Within DFT (r2SCAN), a Zn atom (with a share of the trapped electrons; neighbours O at 1.92 and 1.94 Å; nearest metal Ga at 2.55 Å; 1.4 Å from the defect) at an O vacancy (charge 0; the missing O was bonded to 1 Ga and 2 Zn; nearest metals Zn at 1.4 Å, Zn at 1.6 Å, Ga at 1.6 Å, Zn at 3.5 Å and Ga at 3.6 Å) in a-InGaZnO4 (low density, 5.24 g/cc) (remark: such values missed their lab check; a learned potential made the glass) is found to have a ⁶⁷Zn NMR quadrupolar coupling parameter C_Q of 43.8 MHz and a quadrupole asymmetry parameter η of 0.19.